1. MnP-type NiGe, (100) facet, 10.8 Å thin film: DFT (LDA) E_vac − E_F 4.66 eV
2. VO2, film, in (100) orientation,, ≈9 Å thick, O → Se substitution at the outermost O sites: DFT-PBE E_vac − E_F 5.22 eV
3. AuCu3-type In3Sc in #221, (111) facet, 7.7 Å thin film: DFT (LDA) E_vac − E_F 4.28 eV
4. monoclinic CuBr2 in #12, 2D sheet, thickness of 3 layers: PBE+D3(BJ) E_vac − E_F 5.94 eV
5. CoFe in Cmmm, (010) surface, 8.0 Å film: DFT-PBEsol E_vac − E_F 5.05 eV
6. rhombohedral NbHfC2 in #166, (11-20) facet, 9.7 Å thin film: DFT-PBE E_vac − E_F 3.61 eV
7. WC-type MoN in #187, (11-20) facet, 7.2 Å thin film: DFT-PBEsol E_vac − E_F 4.46 eV [experiment: MoN (phase not stated): work function = 5.33 eV (capacitor top electrode material)]
8. PdSn4 in Ccce, (001) surface, 9.8 Å film: DFT-PBE E_vac − E_F 4.28 eV
9. CuAl2-type CrSb2 in #140, (101) facet, 10.8 Å thin film: DFT-PBE E_vac − E_F 4.34 eV
10. monoclinic ordered Sn0.5Si2.5C in #8, (010) facet, 7.1 Å thin film: DFT-PBE E_vac − E_F 4.68 eV
11. rhombohedral ordered Zr0.5Ti0.5N in #166, (11-20) facet, 6.3 Å thin film: DFT-PBE E_vac − E_F 2.95 eV
12. InAuNiSn in P3m1, (11-20) surface, 4.1 Å film: DFT-PBE E_vac − E_F 4.27 eV
13. B2 PdCu in Pm-3m, (110) surface, 18.8 Å film: DFT-PBE E_vac − E_F 5.04 eV
14. SnNiAu, film, in (001) orientation,, ≈12 Å thick, Sn → In substitution at the outermost Sn sites: r²SCAN+rVV10 E_vac − E_F 4.24 eV
15. RhNb, film, in (110) orientation,, thickness ≈ 8 Å: DFT (LDA) E_vac − E_F 4.69 eV
16. orthorhombic PtSi in Pnma, (001) surface, 5.9 Å film: DFT (LDA) E_vac − E_F 4.82 eV [experiment: PtSi (Pnma): work function = 5.4 eV (approximate mid-value of reported values)]
17. TiW5 in Cmmm, (010) surface, 13.5 Å film: DFT-PBEsol E_vac − E_F 4.96 eV
18. trigonal NbTaTiC3 in #156, (11-20) facet, 9.3 Å thin film: DFT-r2SCAN E_vac − E_F 3.83 eV
19. RuB2 in Pmmn, (100) surface, 7.1 Å film: DFT (LDA) E_vac − E_F 5.18 eV
20. PtNiGe2 in Pmn21, (100) surface, 3.6 Å film: DFT-PBEsol (remark: doubtful) E_vac − E_F 4.92 eV
21. GeSb2Se4 in R3m, sheet, 2 layers: DFT (LDA) (remark: doubtful) E_vac − E_F 4.67 eV
22. MoRuAl4 in Cmmm, (100) surface, 6.8 Å film: vdW-DF-cx E_vac − E_F 4.24 eV
23. monoclinic PtTiSe2Te2 in #6, 2D sheet, thickness of 2 layers: r²SCAN+rVV10 (remark: doubtful) E_vac − E_F 4.41 eV
24. monoclinic MoZrSe4 in #8, 2D sheet, layer count 1: PBE+D3(BJ) E_vac − E_F 5.60 eV